First-principles data

Formula; Symmetry; System; Method; Remark; Result
diamond cubic Si; Fd-3m, no. 227; nearest-neighbor Pt_Si–Zn_Si pair, charge -1, spin 1/2, about Cs symmetry, nucleus: Si with 1 Pt at 2.32 Å and 3 Si at 2.35 to 2.39 Å, 2.32 Å from the atom with the most spin, mean of 2 alike; r2SCAN on HSE06 geometries; sensitive to the k-mesh; spin density integrated over the atom's Voronoi cell 0.057 electrons
zincblende GeSi; F-43m, no. 216; Mn_Si, an ordered alloy, charge -1, spin 2, about Cs symmetry, nucleus: Si with 4 Ge at 2.39 to 2.41 Å, 3.94 Å from the atom with the most spin, mean of 2 alike; DD-PBE0 on HSE06 geometries; may be spin-contaminated; spin density integrated over the atom's Voronoi cell -0.006 electrons
hafnon (HfO4Si); -; nearest-neighbor Si_Hf–V_Hf pair, charge -1, spin 1/2, about C1 symmetry, nucleus: Hf with 8 O at 2.10 to 2.26 Å, 4.55 Å from the atom with the most spin; hybrid DFT (HSE06); -; spin density integrated over the atom's Voronoi cell -0.001 electrons
C-type O3Y2; -; nearest-neighbor Ge_Y–V_O pair, charge 0, spin 1/2, on the Y site with 6 O at a mean 2.28 Å, about C1 symmetry, nucleus: Y with 5 O at 2.16 to 2.35 Å, 3.68 Å from the atom with the most spin; hybrid DFT (HSE06); this charge is never the stable one; "spin density integrated over the atom's Voronoi cell 0.058 electrons; s-orbital spin population in the atom's PAW sphere 0.002 electrons; integrated p spin density inside the atomic PAW sphere 0.013 electrons; integrated d spin density inside the atomic PAW sphere 0.015 electrons; f-projected spin magnetization within the atom's PAW sphere 0.001 electrons"
cubic GaP; -; nearest-neighbor N_P–V_P pair, charge 0, spin 1/2, about C1 symmetry, nucleus: Ga with 3 P at 2.38 to 2.48 Å, 3.94 Å from the atom with the most spin; hybrid DFT (HSE06); this charge is never the stable one; "spin density integrated over the atom's Voronoi cell 0.077 electrons; s-orbital spin population in the atom's PAW sphere 0.032 electrons; integrated p spin density inside the atomic PAW sphere 0.033 electrons; integrated d spin density inside the atomic PAW sphere 0.002 electrons"
3C-CSi; F-43m, no. 216; Si_C, 3C polytype, charge +1, spin 1/2, about Cs symmetry, nucleus: Si with 3 C at 1.85 Å and 1 Si at 2.24 Å, 2.24 Å from the atom with the most spin; r2SCAN on HSE06 geometries; -; spin density integrated over the atom's Voronoi cell 0.117 electrons
zinc-blende GaAs; F-43m; interstitial Ti, charge +1, spin 3/2, about Td symmetry, nucleus: Ti with 4 Ga at 2.63 Å and 6 As at 2.85 Å, part of the defect and with the most spin; PBEsol on HSE06 geometries; -; spin density integrated over the atom's Voronoi cell 1.830 electrons
zinc-blende InP; F-43m; N on P's site next to a vacancy of P, charge 0, spin 1/2, about C1 symmetry, nucleus: In with 3 P at 2.58 to 2.66 Å and 1 In at 3.24 Å, 4.24 Å from the atom with the most spin; PBEsol on HSE06 geometries; this charge is never the stable one; spin density integrated over the atom's Voronoi cell 0.061 electrons
HfO4Zr; Pc, no. 7; nearest-neighbor F_O–Y_Zr pair, polar orthorhombic phase, Hf and Zr in alternate (001) planes, charge +1, spin 1/2, on the O site with 1 Hf and 2 Zr at a mean 2.11 Å, about C1 symmetry, nucleus: F with 1 Hf at 2.17 Å, 1 Y at 2.20 Å, 1 Zr at 2.27 Å and 1 O at 2.41 Å, part of the defect, 3.18 Å from the atom with the most spin; PBEsol on HSE06 geometries; a lower, rearranged state exists; spin density integrated over the atom's Voronoi cell 0.000 electrons
monoclinic HfO2; P21/c; Sc on Hf's site next to Sc on Hf's site, charge -1, spin 1/2, about C1 symmetry, nucleus: Hf with 7 O at 2.04 to 2.23 Å, 2.21 Å from the atom with the most spin; PBEsol on HSE06 geometries; this charge is never the stable one; spin density integrated over the atom's Voronoi cell -0.010 electrons
wurtzite GaN; -; nearest-neighbor In_Ga–V_Ga pair, charge -1, spin 1, about Cs symmetry, nucleus: Ga with 4 N at 1.92 to 1.95 Å, 1.93 Å from the atom with the most spin, mean of 2 alike; r2SCAN on HSE06 geometries; -; spin density integrated over the atom's Voronoi cell -0.004 electrons
monoclinic O2Zr; -; nearest-neighbor Ge_Zr–V_O pair, charge -1, spin 1/2, on the O site with 3 Zr at a mean 2.09 Å, about C1 symmetry, nucleus: Zr with 6 O at 2.04 to 2.28 Å, 2.89 Å from the atom with the most spin; DD-PBE0 on HSE06 geometries; -; spin density integrated over the atom's Voronoi cell 0.172 electrons
β-N4Si3; P6_3/m, no. 176; Rh_Si, charge 0, spin 1/2, about Cs symmetry, nucleus: Rh with 4 N at 1.84 to 2.00 Å, part of the defect and with the most spin; DD-PBE0 on HSE06 geometries; -; spin density integrated over the atom's Voronoi cell 0.570 electrons
α-quartz O2Si; -; nearest-neighbor C_O–S_O pair, charge +1, spin 1/2, about C1 symmetry, nucleus: Si with 3 O at 1.58 to 1.60 Å and 1 S at 2.27 Å, 3.61 Å from the atom with the most spin; PBEsol on HSE06 geometries; -; spin density integrated over the atom's Voronoi cell 0.051 electrons
2H-AlN; -; Os_Al, charge 0, spin 1/2, about Cs symmetry, nucleus: Os with 4 N at 2.00 to 2.14 Å, part of the defect and with the most spin; PBEsol on HSE06 geometries; -; spin density integrated over the atom's Voronoi cell 0.573 electrons
rutile TiO2; P42/mnm; Mo on Ti's site, charge -1, spin 3/2, about D2h symmetry, nucleus: Ti with 6 O at 1.92 to 2.00 Å, 3.56 Å from the atom with the most spin, mean of 4 alike; r2SCAN on HSE06 geometries; -; spin density integrated over the atom's Voronoi cell 0.054 electrons
wurtzite OZn; P6_3mc, no. 186; Ni_Zn, charge 0, spin 1, about Cs symmetry, nucleus: Ni with 4 O at 1.96 to 1.99 Å, part of the defect and with the most spin; PBEsol on HSE06 geometries; -; spin density integrated over the atom's Voronoi cell 1.675 electrons
hexagonal La2O3; P-3m1; Ti on La's site, charge +2, spin 1/2, about Cs symmetry, nucleus: La with 7 O at 2.34 to 2.80 Å, 2.8 Å from the atom with the most spin, mean of 2 alike; r2SCAN on HSE06 geometries; -; spin density integrated over the atom's Voronoi cell -0.005 electrons
Ge-I; -; Fe_i, at the measured lattice, charge +1, spin 3/2, about C3v symmetry, nucleus: Ge with 4 Ge at 2.44 to 2.45 Å, 4.75 Å from the atom with the most spin, mean of 3 alike; hybrid DFT (HSE06); -; "spin density integrated over the atom's Voronoi cell 0.006 electrons; s-orbital spin population in the atom's PAW sphere 0.001 electrons; integrated p spin density inside the atomic PAW sphere 0.004 electrons"
alpha-Al2O3; R-3c; interstitial Pt, charge -1, spin 1/2, about C1 symmetry, nucleus: Pt with 3 O at 2.15 to 2.24 Å and 4 Al at 2.29 to 2.31 Å, part of the defect and with the most spin; PBEsol on HSE06 geometries; this charge is never the stable one; spin density integrated over the atom's Voronoi cell 0.221 electrons
sinoite (N2OSi2); -; Ni_Si, charge -2, spin 1, about C1 symmetry, nucleus: Si with 1 O at 1.57 Å and 3 N at 1.74 to 1.75 Å, 3.06 Å from the atom with the most spin; PBEsol on HSE06 geometries; -; spin density integrated over the atom's Voronoi cell 0.008 electrons
monoclinic Ga2O3; -; nearest-neighbor Fe_Ga–Hf_Ga pair, charge +1, spin 5/2, on the Ga site with 6 O at a mean 2.00 Å and the Ga site with 6 O at a mean 2.00 Å, about C1 symmetry, nucleus: Hf with 6 O at 2.01 to 2.15 Å, part of the defect, 3.13 Å from the atom with the most spin; PBEsol on HSE06 geometries; -; spin density integrated over the atom's Voronoi cell 0.005 electrons